Computed values

* Sn2TeBr2 (R-3m, rhombohedral), H_{i}: r2SCAN+rVV10, against HSE06's band edges depth of the donor charge transition level from the CBM 1.12 eV, acceptor transition level relative to the valence band maximum 0.45 eV, energy separation between the deepest defect level and the nearest band edge 0.45 eV, H⁺ interstitial formation energy at the valence band edge 1.08 eV
* Ba2ErNbO6 (I4/m), interstitial H: r2SCAN, against HSE06's band edges (remark: 4f levels left out) depth of the donor charge transition level from the CBM 0.66 eV, acceptor transition level relative to the valence band maximum 3.89 eV, energy separation between the deepest defect level and the nearest band edge 0.66 eV, ΔE_form(H_i, q = +1, EF = E_VBM) for a H2 gas reservoir -1.57 eV
* (COS)(CO2)7 (P21, monoclinic), N_{O}: r2SCAN+rVV10, against HSE06's band edges depth of the donor charge transition level from the CBM 5.52 eV, acceptor transition level relative to the valence band maximum 3.16 eV, energy separation between the deepest defect level and the nearest band edge 3.16 eV, peak position of the acceptor luminescence band 2.77 eV, defect capture barrier Eb (classical) 4.80 eV
* CuBS2 (Pna21), interstitial H: r2SCAN+rVV10, against HSE06's band edges depth of the donor charge transition level from the CBM 2.24 eV, acceptor transition level relative to the valence band maximum 1.06 eV, energy separation between the deepest defect level and the nearest band edge 1.06 eV
* AgCuBeSiTe4 (P2, monoclinic), H_{i}: r2SCAN, against HSE06's band edges depth of the donor charge transition level from the CBM 0.92 eV, energy separation between the deepest defect level and the nearest band edge 0.53 eV, acceptor transition level relative to the valence band maximum 0.53 eV, H⁺ interstitial formation energy at the valence band edge 1.27 eV
* HfTiO4 (C2/c), interstitial H: r2SCAN, against HSE06's band edges depth of the donor charge transition level from the CBM 0.82 eV, energy separation between the deepest defect level and the nearest band edge 0.82 eV, ΔE_form(H_i, q = +1, EF = E_VBM) for a H2 gas reservoir -1.97 eV
* YCu2ScTe2Se2 (P21/m), interstitial H: r2SCAN, against HSE06's band edges depth of the donor charge transition level from the CBM 0.76 eV, energy separation between the deepest defect level and the nearest band edge 0.26 eV, acceptor transition level relative to the valence band maximum 0.26 eV, H⁺ interstitial formation energy at the valence band edge 1.57 eV
* Tm2BeO4 (Pnma, orthorhombic), H_{i}: r2SCAN, against HSE06's band edges (remark: 4f levels left out) depth of the donor charge transition level from the CBM 2.17 eV, acceptor transition level relative to the valence band maximum 3.62 eV, energy separation between the deepest defect level and the nearest band edge 2.17 eV, ΔE_form(H_i, q = +1, EF = E_VBM) for a H2 gas reservoir -2.09 eV
* CuMgZnAlS4 (I-4, tetragonal), Ni_{Cu}: r2SCAN, against HSE06's band edges depth of the donor charge transition level from the CBM 2.29 eV, acceptor transition level relative to the valence band maximum 2.76 eV, energy separation between the deepest defect level and the nearest band edge 1.03 eV, peak position of the acceptor luminescence band 2.02 eV, defect capture barrier Eb (classical) 3.81 eV
* K2NiF4-type Sr2TiO4, Cl_{i}: r2SCAN, against HSE06's band edges depth of the donor charge transition level from the CBM 1.95 eV
* CsCl-type CsI (Pm-3m), Te on I's site: r2SCAN+rVV10, against HSE06's band edges depth of the donor charge transition level from the CBM 3.94 eV, dopant acceptor level above the VBM 2.12 eV, energy separation between the deepest defect level and the nearest band edge 2.12 eV
* Ga3Al4SbAs6 (Imm2, orthorhombic), H_{i}: r2SCAN, against HSE06's band edges depth of the donor charge transition level from the CBM 1.13 eV, acceptor transition level relative to the valence band maximum 0.25 eV, energy separation between the deepest defect level and the nearest band edge 0.25 eV, H⁺ interstitial formation energy at the valence band edge 1.74 eV
* Ag2CuTaTe4 (P-42m), interstitial H: r2SCAN, against HSE06's band edges depth of the donor charge transition level from the CBM 1.32 eV, acceptor transition level relative to the valence band maximum 0.85 eV, energy separation between the deepest defect level and the nearest band edge 0.85 eV, H⁺ interstitial formation energy at the valence band edge 1.41 eV
* AcVO4 (Pna21), Si on V's site: r2SCAN, against HSE06's band edges depth of the donor charge transition level from the CBM 4.35 eV
* kyanite (Al2SiO5), F_{i}: r2SCAN, against HSE06's band edges depth of the donor charge transition level from the CBM 5.37 eV, acceptor transition level relative to the valence band maximum 2.33 eV, energy separation between the deepest defect level and the nearest band edge 2.33 eV
* CaPbMgTe3 (P3m1), interstitial H: r2SCAN+rVV10, against HSE06's band edges depth of the donor charge transition level from the CBM 1.03 eV, acceptor transition level relative to the valence band maximum 0.56 eV, energy separation between the deepest defect level and the nearest band edge 0.56 eV, H⁺ interstitial formation energy at the valence band edge 1.40 eV